Simulation summary

When an Y-on-La substitution (15-fold site) in La3AlO in Cmcm (1 in 18) is calculated with r2SCAN+rVV10, the electronic density of states near the Fermi level (within about 0.4 eV) is 0.763 states/eV per atom.
We ran TM on Ge substituting for Si (site 1 of 2) in MoSi7C8 in I-4m2 (1 in 14) and found that its electronic density of states near the Fermi level (within about 0.4 eV) is 0.147 states/eV per atom, its near-E_F spin polarization is 22.04 %, its total spin moment per cell is 3.764 μ_B and its maximum local spin moment is 1.376 μ_B.
When a neutral Si-on-Mg antisite defect (next to 2 Mg, 8 Rh and 4 Si) in Mg2Rh3Si in Cmmm (36-atom cell) is calculated with TASK, the electronic density of states near the Fermi level (within about 0.4 eV) is 0.182 states/eV per atom.
When Ti substituting for Zr (site 1 of 2) in Zr3Ta4C7 in C2/m (1 in 9) is calculated with r2SCAN+SOC, the electronic density of states near the Fermi level (within about 0.4 eV) is 0.261 states/eV per atom.
When a Te-on-Ta substitution (site 1 of 2) in 4Hb-tantalum(IV) sulfide in P6_3/mmc (25% Te) is calculated with LDA, the electronic density of states near the Fermi level (within about 0.4 eV) is 0.487 states/eV per atom.
We ran GAM on a neutral vacancy on the Co sublattice (site 2 of 2) in Sc5Co2Au in Fmmm (32-atom cell) and found that its electronic density of states near the Fermi level (within about 0.4 eV) is 1.204 states/eV per atom.
When Sb substituting for Se (next to 3 Ta) in TaMoS3Se in P3m1 (1 in 6) is calculated with HISS, the electronic density of states near the Fermi level (within about 0.4 eV) is 0.261 states/eV per atom.
We ran HSE12 on a neutral vacancy on the Ca sublattice in Ba5Ca in Amm2 (36-atom cell) and found that its electronic density of states near the Fermi level (within about 0.4 eV) is 1.232 states/eV per atom.